Calculated properties

nickel niobate (P-1, triclinic), on the lattice of NiV2O6 | GGA-PBEsol | total magnetic moment per atom: 0.22 μB per atom
Ni2AlFe (P4/mmm, tetragonal) | revPBE | total magnetic moment per atom: 0.86 μB per atom
KCr3O8 (C2/m), +2% uniaxial strain along [001] | GGA-PBEsol | total magnetic moment per atom: 0.25 μB per atom
Co3Ni4Fe (P2/m) | GGA-PBE | total magnetic moment per atom: 1.29 μB per atom
VTaO4 (I4_1md, tetragonal), +1% biaxial strain in the (001) plane | GGA-PBEsol | total magnetic moment per atom: 0.33 μB per atom
NiHfO3 (R3c, rhombohedral) | r2SCAN meta-GGA | total magnetic moment per atom: 0.00 μB per atom
Mn2CoNi (P4/mmm) | GGA-PBE | total magnetic moment per atom: 2.21 μB per atom
Cr2Br5 (C2/c, monoclinic) | HSE03 | total magnetic moment per atom: 1.00 μB per atom
KEuAu2As2 (P-3m1, trigonal) | GGA-PBEsol | total magnetic moment per atom: 1.09 μB per atom
FePtNi2 (Pmma, orthorhombic) | r2SCAN+rVV10 | total magnetic moment per atom: 1.30 μB per atom
Fe3GaBi (R-3m, rhombohedral), +0.8% biaxial strain in the (0001) plane | GGA-PBEsol | total magnetic moment per atom: 1.27 μB per atom
CrMoC2 (R-3m, rhombohedral) | GGA-PBE | total magnetic moment per atom: 0.43 μB per atom
B2 MnNi (Pm-3m), +2.4% biaxial strain in the (110) plane | PBE+rVV10L (remark: not the ground state) | total magnetic moment per atom: 0.00 μB per atom
BaCuF4 (Cmc2_1, orthorhombic), +3% biaxial strain in the (001) plane | GGA-PBE | total magnetic moment per atom: 0.17 μB per atom
Fe4Ni (R-3m, rhombohedral), at 6 GPa | GGA-PBE (remark: doubtful) | total magnetic moment per atom: 1.23 μB per atom; vs measured: Fe0.8Ni0.2 (alloy) at ambient pressure: saturation moment per atom 2.22 μB
half-Heusler ErNiBi | DFT-LDA | total magnetic moment per atom: 0.96 μB per atom